Calculated properties

Formula; Symmetry; System; Theory; Remark; Result; observed
HfAu3 (021) surface; Pmmn; -; r²SCAN; -; oxygen adsorption energy calculated with the r²SCAN functional -0.871 eV; -
Zn2TiO4; P4322; -; HSE06; -; computed bandgap energy 4.24 eV; Zn2TiO4 (cubic inverse spinel, Fd-3m): optical gap = 3.44 eV (direct Tauc plot, phase assigned within multiphase powder, diffuse reflectance Tauc plot)
LiMgBN2 (100) surface; I-4m2; -; r²SCAN; -; ionization potential 4.96 eV; -
gallium vanadate (301) surface; I-4; -; r²SCAN; may be polar; surface energy per unit area 0.82 J m-2; -
LiEuAg2P2; P-3m1; -; r²SCAN; -; cell volume per atom 18.4 Å³ per atom; -
Na2NiF4; Pbam; -; HSE06; -; computed bandgap energy 6.23 eV; -
Zr4FeCo; I422; -; r²SCAN; -; magnetization M 0.00 μB per atom; -
tetraindium triselenide; Pnnm; no spin; r²SCAN+rVV10; -; "D_calc 5.96 g/cm^3; E_coh per atom 3.22 eV atom⁻¹"; -
In2SbSe; P4/mmm; -; r²SCAN; -; "D_calc 6.74 g/cm^3; energy relative to the most stable decomposition products 109 meV/atom; E_coh per atom 2.82 eV atom⁻¹; Fermi-level density of states 0.30 per eV per atom"; -
TaNbC2; R-3m; (10-14) surface; PBEsol; -; surface energy per unit area 1.78 J m-2; -
Ca6Al2O; C2/m; (31-1) surface; r²SCAN+rVV10; -; work function φ 2.44 eV; -
Zr15VO32; P1; -; HSE06; -; computed bandgap energy 2.94 eV; -